crystal, symmetry, system, method, remark, "biaxial strain coefficient of the formation energy ((001) plane, tensile strain positive) in charge state +2, Fermi energy at the valence-band maximum [meV/%]", "strain coefficient of the formation energy for uniaxial stress along [100], tension positive, charge state q = +2, EF = VBM [meV/%]"
beta-Ga2O3, C2/m, "Fe on Ga's site next to interstitial H, in its lowest form at each charge", DD-r2SCAN, the pair may not be bound; the supercell may bias an open shell's anisotropy; not checked against measurements, -1, -30